Within DFT-r2SCAN, orthorhombic ordered In0.5Ga0.5O in Ima2, No. 46 is found to have a clamped-ion permittivity ε∞ computed with the r2SCAN functional of 8.62.
Within DFT-r2SCAN, spinel magnesium indate in Fd-3m, No. 227 is found to have a clamped-ion permittivity ε∞ computed with the r2SCAN functional of 3.67.
In experiments on ZnSe (F-43m), the electronic permittivity is 6.1 (300 K). wurtzite zinc(II) selenide in P63mc, No. 186 was studied in DFT-r2SCAN, where its clamped-ion permittivity ε∞ computed with the r2SCAN functional equals 6.29.
wurtsalt ZnZrN2 in P3m1 was studied in DFT-r2SCAN, where its clamped-ion permittivity ε∞ computed with the r2SCAN functional equals 7.95.
orthorhombic ZnAlON in Pca21, No. 29 was studied in DFT-r2SCAN, where its clamped-ion permittivity ε∞ computed with the r2SCAN functional equals 4.10.
Within DFT-r2SCAN, rhombohedral yttrium scandium oxide (Y3ScO6) in R-3, No. 148 is found to have a clamped-ion permittivity ε∞ computed with the r2SCAN functional of 3.86.
Within DFT-r2SCAN, TiSn3O8 in Immm is found to have a clamped-ion permittivity ε∞ computed with the r2SCAN functional of 4.63.
Within DFT-r2SCAN, cubic radium molybdenum oxide (Ra3MoO6) in Fm-3m, No. 225 is found to have a clamped-ion permittivity ε∞ computed with the r2SCAN functional of 4.45.